{"compound": "Zn3In2Ge3N8", "space_group": "Pm", "system": "As substituting for N (site 2 of 8), 1 in 16", "method": "SevenNet-0+D3(BJ) (machine-learned potential)", "substitution energy E_sub [eV]": 2.07}
{"compound": "CuIn5S4Se4", "space_group": "P-42m", "system": "P substituting for Se, 1 in 8", "method": "GAM", "remark": "doubtful: it includes the strain energy of another functional's geometry", "substitution energy E_sub [eV]": 1.63}
{"compound": "C11b Cr2Al", "space_group": "I4/mmm", "system": "Na substituting for Cr, 1 in 18", "method": "r2SCAN+rVV10", "substitution energy E_sub [eV]": 3.76}
{"compound": "VPd2Cu", "space_group": "#69", "system": "Nb incorporated on the vanadium sublattice (Nb(V)), 1/8 substitution", "method": "r2SCAN meta-GGA", "substitution energy E_sub [eV]": -0.26}
{"compound": "double perovskite Ba2ScSbO6", "system": "Ge incorporated on the Sb sublattice (Ge(Sb)), 1/4 substitution", "method": "DFT (PBEsol)", "substitution energy E_sub [eV]": 1.46}
{"compound": "TiGeO4", "space_group": "#18", "system": "Ga incorporated on the Ge sublattice (Ga(Ge)), 1/8 substitution", "method": "r2SCAN meta-GGA", "substitution energy E_sub [eV]": 1.34}
{"compound": "Ca2PdNi3As4", "space_group": "#115", "system": "In incorporated on the Pd sublattice (In(Pd)), 1/4 substitution", "method": "HSE06 hybrid DFT", "substitution energy E_sub [eV]": 1.15}
{"compound": "Mg6Pd2Cu", "space_group": "#164", "system": "Fe incorporated on the Cu sublattice (Fe(Cu)), 1/4 substitution", "method": "PET-OMat-S (machine-learned potential)", "substitution energy E_sub [eV]": 1.23}
{"compound": "Sc2MoAl3", "space_group": "R-3m", "system": "Nb substituting for Sc, 1 in 16", "method": "r2SCAN+D3(BJ)-ATM", "substitution energy E_sub [eV]": 0.67}
{"compound": "ScGa5Al2N8", "space_group": "#8", "system": "Fe incorporated on the Ga sublattice (Fe(Ga)) (site 5 of 5), 1/10 substitution", "method": "HSE06 hybrid DFT", "substitution energy E_sub [eV]": 1.10}
{"compound": "BaGa4O7", "space_group": "Pmn21", "system": "Al substituting for Ga (site 1 of 2), 1 in 16", "method": "HSE06 hybrid DFT", "substitution energy E_sub [eV]": -2.95}
{"compound": "TiMo2Al8", "space_group": "Cm", "system": "W substituting for Mo (next to 12 Al), 1 in 10", "method": "SevenNet-l3i5 (machine-learned potential)", "remark": "doubtful: it relaxed to a cell whose proportions differ from the given one's by over 8%", "substitution energy E_sub [eV]": 0.52}
{"compound": "KLi3Ta4O12", "space_group": "#204", "system": "S incorporated on the O sublattice (S(O)), 1/24 substitution", "method": "HSE06 hybrid DFT", "remark": "doubtful: it includes the strain energy of another functional's geometry", "substitution energy E_sub [eV]": 4.43}
{"compound": "Ba2AuCu3As4", "space_group": "#21", "system": "Sn incorporated on the As sublattice (Sn(As)) (site 1 of 3), 1/12 substitution", "method": "DFT (PBEsol)", "substitution energy E_sub [eV]": 0.36}
{"compound": "LiZnBO3", "space_group": "P-1", "system": "Si substituting for B (site 2 of 2), 1 in 8", "method": "HSE06 hybrid DFT", "remark": "doubtful: it includes the strain energy of another functional's geometry", "substitution energy E_sub [eV]": 1.85}
{"compound": "Ca2B2SiO7", "space_group": "P-421m", "system": "Cl substituting for O (next to 2 B), 1 in 28", "method": "HSE06 hybrid DFT", "remark": "doubtful: it includes the strain energy of another functional's geometry", "substitution energy E_sub [eV]": 9.26}